Task: estimate the MACE-MPA-0 (machine-learned potential) result for neutral Ag on the Pt site (site 3 of 4) in V2Pt9Ag in P4/mmm, No. 123 (24-atom supercell, referenced to the pure elements).
Answer: defect formation energy 1.04 eV

Task: estimate the r²SCAN+D3(BJ) result for a neutral S-site vacancy (next to 1 H) in HSbS2 in P-1, No. 2 (32-atom supercell, referenced to the pure elements).
Answer: defect formation energy 1.35 eV

Task: estimate the PET-OMat-S (machine-learned potential) result for a neutral Te-site vacancy (site 2 of 2) in Y8Si3PTe4 in R-3m, No. 166 (32-atom supercell, referenced to the pure elements).
Answer: defect formation energy 3.70 eV

Q: What does DFT-PBEsol give for a neutral Hg-site vacancy (site 3 of 3) in Cd3Hg3S4Te2 in P3m1, No. 156 (48-atom supercell, referenced to the pure elements) (remark: doubtful: it includes the strain energy of another functional's geometry)?
A: The defect formation energy is 1.10 eV.

Q: What does DFT-HSE06 give for a neutral N-site vacancy (site 1 of 5) in In8N5As3 in P3m1, No. 156 (48-atom supercell, referenced to the pure elements) (remark: doubtful: it includes the strain energy of another functional's geometry)?
A: The defect formation energy is 0.39 eV.

Q: What does DFT-PBEsol give for a neutral Rh-site vacancy (site 2 of 3) in Sr3Rh8B6 in Fmmm, No. 69 (34-atom supercell, referenced to the pure elements)?
A: The defect formation energy is 3.03 eV.

Task: estimate the PET-OMat-S+D3(BJ) (machine-learned potential) result for a neutral Tl vacancy in Rb2KTlI4 in P2/m (32-atom cell, from the pure elements).
Answer: defect formation energy 1.46 eV

Task: estimate the DFT-r2SCAN result for a neutral Zr vacancy in Zr3PdNiCuAl3 in P-6 (27-atom cell, from the pure elements).
Answer: defect formation energy 3.54 eV

Task: estimate the optPBE-vdW result for a neutral Se vacancy (site 1 of 3) in Ga8TeSe3S4 in Pm (32-atom cell, from the pure elements) (remark: doubtful: it includes the strain energy of another functional's geometry).
Answer: defect formation energy 2.57 eV

Task: estimate the DFT-PBEsol result for a neutral Bi-site vacancy in Sc10Ga3Bi3 in P-62m, No. 189 (32-atom supercell, referenced to the pure elements).
Answer: defect formation energy 3.16 eV

Task: estimate the DFT-r2SCAN result for a neutral Ba-site vacancy in BaLa2FeS5 in I4/mcm, No. 140 (36-atom supercell, referenced to the pure elements).
Answer: defect formation energy 5.30 eV

Task: estimate the PET-OMat-S (machine-learned potential) result for neutral Si on the Sn site in BaPdSnSi2 in I4mm, No. 107 (25-atom supercell, referenced to the pure elements).
Answer: defect formation energy -0.02 eV

Task: estimate the PET-OMat-S (machine-learned potential) result for neutral Al on the As site (site 5 of 6) in Ga2AlAs3 in P3m1, No. 156 (36-atom supercell, referenced to the pure elements).
Answer: defect formation energy 2.23 eV

Task: estimate the DFT-r2SCAN result for a neutral Y-site vacancy (11-fold site) in Y6ZnTe2 in P-62m, No. 189 (27-atom supercell, referenced to the pure elements).
Answer: defect formation energy 1.49 eV

Task: estimate the DFT-r2SCAN result for a neutral Ga vacancy (site 1 of 4) in Ga4Al2P5As in P3m1 (36-atom cell, from the pure elements) (remark: doubtful: the cells may be in different spin or electronic states, so their differences needn't come from the stated change).
Answer: defect formation energy 4.81 eV

Q: What does DFT-PBEsol give for neutral Br on the Sn site in Na2MnSnBr6 in R3, No. 146 (40-atom supercell, referenced to the pure elements)?
A: The defect formation energy is 2.15 eV.

Task: estimate the SevenNet-0+D3(BJ) (machine-learned potential) result for neutral Pb on the Ti site in Ba3Ti2PbO9 in P-3m1, No. 164 (30-atom supercell, referenced to the pure elements).
Answer: defect formation energy 7.26 eV

Q: What does r²SCAN+SOC give for neutral H at an interstitial site in Ba2Pt3PdZn4 in P-4m2, No. 115 (30-atom supercell, referenced to the pure elements) (remark: doubtful: it includes the strain energy of another functional's geometry)?
A: The defect formation energy is 0.20 eV.

Task: estimate the PET-OMAD-S (machine-learned potential) result for neutral Pb on the S site (site 3 of 5) in Pb3Cd3S5Se in P1, No. 1 (24-atom supercell, referenced to the pure elements).
Answer: defect formation energy 2.72 eV

Q: What does DFT-PBEsol give for a neutral Sr vacancy (site 1 of 2) in Sr5Cu2O8 in I4/mmm (45-atom cell, from the pure elements)?
A: The defect formation energy is 6.21 eV.

Q: What does DFT-HSE06 give for neutral He at an interstitial site in barium cuprate in P3121, No. 152 (36-atom supercell, referenced to the pure elements) (remark: doubtful: it includes the strain energy of another functional's geometry)?
A: The defect formation energy is 0.48 eV.

Task: estimate the HSE06+D3(BJ) result for a neutral Ga-on-In antisite (next to 1 In and 3 Se) in In2GaSe3 in C2/m (36-atom cell, from the pure elements) (remark: doubtful: it includes the strain energy of another functional's geometry).
Answer: defect formation energy 0.01 eV

Task: estimate the SevenNet-l3i5 (machine-learned potential) result for a neutral In-site vacancy in IrInO4 in I41md, No. 109 (24-atom supercell, referenced to the pure elements).
Answer: defect formation energy 5.18 eV

Q: What does DFT-HSE06 give for neutral H at an interstitial site in RbKPb2I6 in R3, No. 146 (30-atom supercell, referenced to the pure elements) (remark: doubtful: it includes the strain energy of another functional's geometry)?
A: The defect formation energy is 2.59 eV.

Q: What does DFT-r2SCAN give for a neutral Ni-site vacancy (4-fold site) in AuNi5Se8 in F-43m, No. 216 (28-atom supercell, referenced to the pure elements)?
A: The defect formation energy is 0.56 eV.

Q: What does PBEsol+D3 give for neutral Ge on the Se site in Cu2GeSeTe2 in Cmc21, No. 36 (36-atom supercell, referenced to the pure elements) (remark: doubtful: it includes the strain energy of another functional's geometry)?
A: The defect formation energy is 0.58 eV.

Task: estimate the revTPSS result for neutral In on the As site (next to 4 In) in In3Al2P3As2 in Imm2, No. 44 (30-atom supercell, referenced to the pure elements) (remark: doubtful: it includes the strain energy of another functional's geometry).
Answer: defect formation energy 2.38 eV

Q: What does DFT-r2SCAN give for neutral Co on the Al site (next to 4 Co and 4 Ta) in TiTaCo2Al4 in P4mm, No. 99 (32-atom supercell, referenced to the pure elements)?
A: The defect formation energy is 0.79 eV.

Task: estimate the DFT-r2SCAN result for a neutral As-site vacancy (site 2 of 5) in In4Ga2PAs5 in Pmm2, No. 25 (24-atom supercell, referenced to the pure elements).
Answer: defect formation energy 2.86 eV

Task: estimate the DFT-HSE06 result for a neutral Sb vacancy in Ga6PAs3Sb2 in C222 (24-atom cell, from the pure elements) (remark: doubtful: it includes the strain energy of another functional's geometry).
Answer: defect formation energy 3.13 eV

Task: estimate the DFT-HSE06 result for a neutral Hf-site vacancy (site 2 of 2) in Hf3Ti2C5 in Immm, No. 71 (30-atom supercell, referenced to the pure elements) (remark: doubtful: it includes the strain energy of another functional's geometry).
Answer: defect formation energy 10.81 eV

Q: What does r²SCAN+D3(BJ)-ATM give for a neutral Cu-site vacancy (next to 8 Cu and 2 W) in WCu4 in Pm, No. 6 (30-atom supercell, Cu-rich conditions) (remark: doubtful: it includes the strain energy of another functional's geometry)?
A: The defect formation energy is 0.63 eV.